We ran HISS on a Li interstitial defect paired with a Ti dopant on a Hf site (Li_i–Ti_Hf) in monoclinic hafnium(IV) oxide (P2_1/c, #14) (total magnetization (μB): 0 for q = +1, 1 for q = 0) and found that its configuration-coordinate difference ΔQ between the q = +1 and q = 0 equilibrium geometries is 2.43 amu^½ Å and its largest atomic displacement between the +1 and 0 charge states is 0.16 angstrom.
We ran HSE06 on an ordinary Si–Si bond with 2 extra F atoms near the interface of Si4O5N2 with Si(001) (in the amorphous Si4O5N2, 0.1 Å away from interface 2) (remark: one site in one model; shallow levels aren't counted) and found that its stable charge state throughout the Si band gap is 0.00 e.
When a Mg dopant on a Si site paired with a B dopant on a C site (MgSi–BC) in 4H-carborundum (P6_3mc, #186) (4H polytype, charge 0, spin 1/2, on the hexagonal site of Si and the quasi-cubic site of C, about C1 symmetry, nucleus: C with 3 Si at 1.86 Å and 1 Mg at 2.15 Å, with the most spin) is calculated with HSE06 (remark: this charge is never the stable one), the smallest-magnitude principal component of the carbon-13 HFC tensor is -3.68 MHz, the ¹³C hyperfine principal value A2 (intermediate in magnitude) is -3.92 MHz, the ¹³C hyperfine tensor eigenvalue with the largest absolute value is 134 MHz and the core-polarization contribution to the ¹³C isotropic hyperfine coupling constant is -53.2 MHz.
We ran optB88-vdW//rev-vdW-DF2 on the decomposition of adsorbed Al(CH3CH(CH2)CH3)(Me-amd) to adsorbed Al(Me-amd) and adsorbed CH3CH(CH2)CH3 on the Al/Ru-terminated (110) surface of RuAl (Me-amd: N,N'-dimethylacetamidinate) (remark: this method puts whole depositions too far uphill) and found that its ΔrE for separately adsorbed species is 0.11 eV.
When Li_i at the 30° B-core Shockley partial in boron monoarsenide (BAs) (F-43m, #216) (Burgers vector 1/6⟨112⟩, line along ⟨110⟩, glide plane (111), core structure: glide set, with its core atoms paired along the line, one defect per 13.5 Å of line) is calculated with r²SCAN (remark: this method missed its lab check in Si; includes the potential of a charged line, which depends on the cell), the segregation energy to the dislocation with EF at VBM + 0.11 eV, sign chosen so that positive means attraction is 1.02 eV and the segregation energy to the dislocation with EF at VBM + 0.7 eV, sign chosen so that positive means attraction is 1.02 eV.
When an Y dopant on a Hf site (YHf) in ordered Hf0.5Zr0.5O2 (Pc, #7) (polar orthorhombic structure, Hf and Zr in alternate (001) atomic planes, charge +1, spin quantum number 1, close to C1 point symmetry) is calculated with HSE06 (remark: a lower, rearranged state exists; the defect's images may have set the spin's place), the summed spin population Σρ(Hf) is -0.04 electrons, the summed spin population Σρ(O) is 2.08 electrons, the summed spin population Σρ(Y) is 0.00 electrons and the summed spin population Σρ(Zr) is -0.04 electrons.
We ran r²SCAN+rVV10 on a surface W atom (bonded to 10 W, and to Br of the adsorbate; level with the adsorbate-free surface's top heavy atom; one of 2 alike) beside intact adsorbed HBr on clean W(110) (adsorbate coverage of 0.88 per nm²) (remark: at best metastable, as a reacted form is lower) and found that its minimum W–W bond length is 2.70 angstrom, its d_max(W–W) is 3.19 angstrom and its substrate–adsorbate bond distance d(W–Br) is 2.78 angstrom.
We ran r²SCAN on Ca on Ga's site next to Zn on Ga's site in wurtzite GaN (P63mc) (in its lowest form at each charge) (remark: the pair may not be bound; not checked against measurements) and found that its relaxation volume for q = -2, EF at the VBM is 13.1 Å3, its defect relaxation volume in charge state -2 at EF = E_CBM is 1.7 Å3, its strain derivative of the defect formation energy, dE_f/dε, for biaxial tension in the (001) plane, q = -2, EF at the VBM is -232 meV/%, its lowest slope of formation energy vs. tensile strain among defect orientations, uniaxial stress along [100], charge -2, Fermi level at the valence band maximum is -80 meV/% and its upper limit over orientations of the formation energy vs. tensile strain slope, uniaxial stress along [100], charge -2, Fermi energy at the valence band edge is -74 meV/%.
When the band of the antisymmetric Si-O stretch of O bonded to C and Si (mixed with the skeletal bend at Si bonded to C and three O; O-C stretch of CH3 bonded to O; one mode per cell) at the reacting site after the step O-H* + Si(nPr)(OMe)3 → O-Si(nPr)(OMe)2* + MeOH on a-SiO2 (4.1 OH/nm²) (1.5 nm² per periodic cell) is calculated with r²SCAN+rVV10 (remark: one small patch, and a learned potential made the glass; the product may have lower forms), the average interatomic distance in the bonds that stretch is 1.637 angstrom, the axial component of the bond's Cartesian interatomic force constant is 24.3 eV/Å² and the contribution of the assigned motion to the band is 33 %.
When atomic B on the Si/Ti-terminated C54-TiSi2(131) surface (axes a < b < c, 1.4 B atoms/nm², most stable site) is calculated with r²SCAN+rVV10 on rescaled rev-vdW-DF2 geometries (remark: the same calculation in rev-vdW-DF2 missed its lab check on pure metals), the B chemisorption energy (gas ref. BH3 − 3/2 H2, exothermic negative) is -0.80 eV.
We ran LAK on r²SCAN geometries on an O atom (neighbours Ga at 1.85 Å (which has 4 O), Ga at 1.87 Å (4 O), Ga at 1.92 Å (4 O); 3.99 Å from the defect) at an O vacancy (charge +2; the missing O was bonded to 2 Ga and 1 Zn; nearest metals Ga at 2.1 Å, Zn at 2.1 Å, Ga at 2.5 Å, Zn at 2.8 Å and Ga at 3.1 Å) in Ga-Zn-O in the amorphous phase (Ga:Zn at. ratio 2:1) (remark: such values missed their lab check; a learned potential made the glass; includes a lasting rearrangement of the glass) and found that its ¹⁷O quadrupolar coupling constant C_Q is 5.24 MHz and its η (EFG) is 0.33.
When an F atom (bonded to C; F-C 1.35 Å; one of 2 alike) of intact adsorbed hexafluorobutadiene on clean Cu(111) (adsorbate coverage of 1.14 per nm²) is calculated with PBEsol ΔSCF on r²SCAN+rVV10 geometries (remark: not checked against measurements), the EB(F 1s) plus adsorbate-free surface work function, minus EB of F bonded to C in gaseous C4F6 (F–C 1.35 Å) is -2.17 eV.
When Nb/N co-substituted polar orthorhombic ZrO2, Nb at 6.25% of the cation sublattice and N at 3.12% of the anion sublattice (stress-free, one Zr30Nb2O62N2 SQS, homogeneous ferroelectric reversal, oxygen shifting across the cation planes via the Pbcm phase) is calculated with r²SCAN+rVV10 (remark: not checked against measurements), the activation barrier for ferroelectric switching is 126.9 meV per formula unit, the energy offset of the reversed-polarization state from the starting state, without dopant migration is 8.2 meV per formula unit and the Ps along c (ΔP/2) is 66.2 μC/cm².
When an O vacancy with added 2 H near the interface of orthorhombic HfO2(100) on amorphous SiO2 (0.7 Å into the orthorhombic HfO2 from interface 1) is calculated with HSE06 (remark: one site in one model), the net spin magnetic moment in charge state -1 is 1 Bohr magnetons and the highest Hirshfeld atomic spin density, on Hf, q = -1 is 0.39 Bohr magnetons.
When boron-doped TiO2 in the rutile phase (3 B replacing Ti, 1 B interstitial, 12-f.u. cell) (lowest-energy configuration found, zero stress, space group P1) is calculated with r²SCAN+rVV10 (remark: not checked against measurements; the rutile cell is partly reconstructed; the rutile cell can't hold a distortion that may lower it), the O-projected weight of the valence band edge is 0.97, the fractional contribution of titanium to the conduction band edge is 0.94 and the fractional contribution of oxygen to the conduction band edge is 0.06.
We ran harmonic transition-state theory on optB88-vdW//rev-vdW-DF2 on NiCl2* dissociation into NiCl* and Cl* on Si-terminated NiSi2(111) with 7.8 preadsorbed H atoms per nm² (slab cell with a surface area of 1.15 nm²) (remark: the same calculation in rev-vdW-DF2 missed its lab check on clean surfaces' barriers; the layer rearranges into a higher form than its reference, and a lower one may exist; it may split as it lands) and found that its log10(kf/s⁻¹) at 200 °C is 7.0, its log10(kf/s⁻¹) at 300 °C is 7.9 and its log10(kf/s⁻¹) at 400 °C is 8.6.
When the gas-phase ligand-exchange reaction CuCl + Ga(CH3)3 → Cu(CH3) + Ga(CH3)2Cl is calculated with r²SCAN-D4//ωB97X-D3(BJ) (remark: not checked against measurements), the ΔH_rxn at 298 K is -25.0 kJ/mol.
When an O atom (neighbours Ga at 1.94 Å (which has 5 O), Ga at 2.03 Å (6 O), In at 2.16 Å (5 O), In at 2.36 Å (6 O)) in amorphous In-Ga oxide (In:Ga = 1:2) (defect-free, quenched sample 7, 1 eV broadening, energy scale calibrated to ZnO's measured peak) is calculated with LAK with a full core hole on r²SCAN geometries (remark: not checked against measurements; a learned potential made the glass), the maximum cross-section σ_max of the 1st of 4 O K-edge absorption peaks is 1.08 Mb, the O K-edge absorption cross section at the 2nd of 4 peaks is 0.69 Mb, the O K-edge absorption cross section at the 3rd of 4 peaks is 0.61 Mb and the peak absorption cross section σ_peak at the oxygen K edge (4th peak out of 4) is 0.30 Mb.
When a substitutional Ag impurity (AgC) in cubic diamond (carbon) (charge +1, spin 1, about C3v symmetry, nucleus: C with 4 C at 1.52 to 1.55 Å, 2.27 Å from the atom with the most spin, mean of 6 alike) is calculated with r²SCAN on HSE06 geometries (remark: in a test radical the isotropic part was over 25% off the all-electron value), the ¹³C Fermi contact term a is 18.2 MHz and the ¹³C anisotropic hyperfine parameter b (A∥ = a + 2b) is 2.46 MHz.
We ran r²SCAN on the defect pair of titanium and off-center chlorine, each replacing one ruthenium atom, in Ru (P6_3/mmc, hexagonal) (separated by 3.71 Å, their lattice sites by 4.27 Å, 3 host atoms adjacent to both, 3 Ru around Cl, 96-site supercell) (remark: this method missed its lab check on indium's pairs in Cu and Ag; may include binding to the vacancy beside Cl) and found that its binding energy Eb (positive values indicate an attractive interaction) is -0.031 eV.
We ran ωB97M-V/C-PCM//B3LYP-D4 on In–N bond cleavage in In(OH)2(H2O)-NHIn(OH)2(H2O) (a cluster model of InN) by H3PO4 in aqueous solution (extra explicit waters: 3, etchant: 1 M, path: new group binds to the metal first) (remark: this method missed its lab check; includes the metal's uptake of water; the metal may hold too few waters; forms with a further bridge, which can be much lower, were left out) and found that its free energy of the pre-reaction complex with respect to the isolated reactants at 25 °C is -83.9 kJ/mol, its ΔG_TS1 relative to the sum of the isolated reactants (In–O bond making, T = 25 °C) is -84.4 kJ/mol, its Gibbs free energy of the intermediate (bond intact, new non-water ligand on the metal) relative to the separated reactants at 25 °C is -127.3 kJ/mol, its ΔG‡ of the second TS (In–N scission with H transfer, 25 °C) measured from the separated reactants is -44.5 kJ/mol and its free energy of the product complex with respect to the isolated reactants at 25 °C is -141.2 kJ/mol.
When the decomposition of surface-bound HCOOH to surface-bound CHOH and O on Mo(110) with 7.1 coadsorbed CO per nm² (slab cell with a surface area of 1.12 nm²) is calculated with harmonic transition-state theory on RPBE//rev-vdW-DF2 (remark: the barrier may be far too high, as the top wasn't joined to the reactant; no saddle, as the path falls straight to the products), the log10(kf/s⁻¹) at 200 °C is 13.0, the log10(kf/s⁻¹) at 300 °C is 13.1, the log10(kf/s⁻¹) at 400 °C is 13.1 and the log10 kb (s⁻¹ per site, unit coverages) at 300 °C is 4.8.
We ran LAK on r²SCAN geometries on a Ga atom (bonded to 4 O; to 5 O without the defect; 3.87 Å from the defect) at interstitial H (charge +1; as a hydroxyl; nearest metals Zn at 2.5 Å, In at 2.7 Å, Zn at 2.7 Å, In at 2.8 Å and In at 3.5 Å) in a-InGaZnO (In:Ga:Zn = 2:1:2) (remark: such values missed their lab check; a learned potential made the glass; includes a lasting rearrangement of the glass; the sign means little, as η is near 1) and found that its quadrupole interaction constant C_Q of the ⁷¹Ga nucleus is -20.1 MHz.
We ran DD-r²SCAN on a Si dopant on an Al site paired with a Mg dopant on an Al site (SiAl–MgAl) in alpha-aluminum(III) oxide (ground-state structure at each charge state q) (remark: the pair may not be bound; not checked against measurements) and found that its lowest eigenvalue of the elastic dipole tensor in charge state -2, with the Fermi level at the VBM (positive for lattice expansion) is 7.9 eV, its intermediate principal value of the elastic dipole tensor (positive = expansive) for charge state -2, Fermi level at the VBM is 30.7 eV and its highest principal component of the elastic dipole tensor, P_max (charge state -2, Fermi level at the valence band maximum, positive for expansion of the host) is 33.5 eV.